Simulation summary

Q: What does DFT-r2SCAN give for CaNd2YSc4Te8 in C2/m (no spin) (remark: 4f levels left out)?
A: The calculated band gap Eg is 0.00 eV.